SrNi2Ge2 (I4/mmm, no. 139), (101) face, 7.6 Å thick | DFT-HSE06 | calculated energy gap 0.00 eV; vs expt.: bulk SrNi2Ge2 (ThCr2Si2 type, I4/mmm): band gap = 0 eV (a metal, no gap)
ordered Hg0.375Zn0.625Te (Cm, no. 8), V_Te^{×} center (site 3 of 6), 32-atom cell, chemical potentials of the pure elements | optPBE-vdW (remark: doubtful: it includes the strain energy of another functional's geometry) | defect formation enthalpy ΔHf 2.64 eV
TiPtS4 (I41md) | DFT-HSE06 | density of states N(E) averaged over approximately EF ± 0.4 eV 0.150 states/eV per atom
BaNiGe (P4/nmm, no. 129) | PET-OMat-S (machine-learned potential) | second-order elastic constant C11 62.93 GPa | second-order elastic constant C12 -14.42 GPa | second-order elastic constant C13 -0.52 GPa | second-order elastic constant C33 0.09 GPa | second-order elastic constant C44 -0.02 GPa
SrAgAlGa5 (P4mm, no. 99) | DFT-HSE06 | average volume per atom 20.8 Å³ per atom
Ir2Pd2CoNi3Si4 (Fmm2, no. 42) | SevenNet-l3i5 (machine-learned potential) | G_VRH 58.22 GPa | modulus of elasticity (Hill average) 161.8 GPa | maximum zone-centre vibrational frequency of the computational cell 423.6 cm⁻¹ | mixing energy relative to IrPdNi2Si2 and IrPdCo2Si2 in the P4mm structure -6.980 meV per atom | isotropic Poisson ratio (VRH) 0.389 | vL (polycrystal) 5.579 km s⁻¹
YPd9In2 (P4/mmm, no. 123), Y_In^{×} center, 24-atom supercell | DFT-r2SCAN | density of states N(E) averaged over approximately EF ± 0.4 eV 0.577 states/eV per atom
V3Ga2, (100)-oriented film, about 10 Å thick, with indium in place of the outermost gallium | DFT (LDA) | calculated energy gap 0.00 eV
TaCo2Ni, (100)-oriented film, about 9 Å thick, with ruthenium in place of the outermost cobalt | DFT-HSE06 | calculated energy gap 0.00 eV
LaFeCoB2 (I-4m2, no. 119) | r2SCAN+rVV10 (remark: doubtful: the average over energy may be far from the value at the Fermi level itself, and can even change the other way) | density of states N(E) averaged over approximately EF ± 0.4 eV 0.547 states/eV per atom
TiVO4 (P21/m, no. 11), (010) face, 5.5 Å thick | DFT-r2SCAN | net spin moment 0.17 Bohr magnetons per atom
YZn3, (001)-oriented film, about 10 Å thick, with cadmium in place of the outermost zinc | optB88-vdW | vacuum work function 3.28 eV